Computed values

When ordered InTe₀.₅S₀.₅ (R3m) is calculated with rVV10, the minimum optical phonon frequency ω_min at the Γ point (imaginary modes negative) is 37.18 cm^-1.